DFT results

With r²SCAN + transition-state theory with r²SCAN vibrations, we obtain for Al3Ni in Pnma (stoichiometric crystal) (remark: this method missed its lab check on diffusion in compounds; leaves out a mechanism that could be faster; a lower path may exist) an Arrhenius activation energy of the a-axis mass-transport diffusion coefficient of complete formula units (not a tracer coefficient) at 300 °C of 2.56 eV, a lg(D_∥a/(cm²/s)) for net, non-tracer transport of complete formula units, T = 100 °C of -34.5, a lg(D_∥a/(cm²/s)) for net, non-tracer transport of complete formula units, T = 300 °C of -22.4, a lg(D_∥a/(cm²/s)) for net, non-tracer transport of complete formula units, T = 400 °C of -19.1, a frequency factor D_0 for net diffusion of complete formula units along [100], not tracer diffusion of 1 cm²/s and an activation volume for net-transport (non-tracer) diffusion of whole formula units along the a axis of 0.27 atomic volumes. With r²SCAN + transition-state theory with r²SCAN vibrations, we obtain for ZrSi in Cmcm (0.2 at.% excess Zr) (remark: this method missed its lab check on diffusion in compounds; a lower path may exist) a diffusion activation energy Q in the c direction at 300 °C for net transport of entire formula units (not tracer diffusion) of 2.56 eV, a base-10 logarithm of the formula-unit diffusion coefficient for net, non-tracer transport parallel to c, in cm²/s, at 100 °C of -38.2, a base-10 logarithm of the formula-unit diffusion coefficient for net, non-tracer transport parallel to c, in cm²/s, at 300 °C of -26.0, a base-10 logarithm of the formula-unit diffusion coefficient for net, non-tracer transport parallel to c, in cm²/s, at 400 °C of -22.7, a c-axis Arrhenius prefactor of the net-transport diffusivity of formula units, non-tracer of 0.0003 cm²/s and a c-axis activation volume for net diffusive transport of whole formula units (not tracer diffusion) of 0.31 atomic volumes.